DFT results

According to r2SCAN molecular dynamics, the recoil ejection of Hf from the surface of clean m-HfO2(-111) (kick along the outward normal to the Hf atom, which has 6 Hf-O bonds to the surface and lies 0.91 Å below the highest atom, 1.31 nm² cell at 0 K, one trajectory after a recoil of 17.38 eV, the departing fragment being the kicked atoms with any ligands that hung on them, less any that have broken away) has a force pulling the departing fragment back (at 143.48 fs) of 3.39 eV/Å, a force pulling the departing fragment back (at 187.42 fs) of 0.95 eV/Å and a force pulling the departing fragment back (at 246.3 fs) of 0.55 eV/Å.